DFT results

optB88-vdW gives Zr₆NiGa₂ (space group P6̄2m) (at 6 GPa) a cell volume per atom of 18.9 Å³/atom.

r²SCAN predicts that Sr₄PdPt₃As₄ (space group C2) has a cell volume per atom of 23.2 Å³/atom.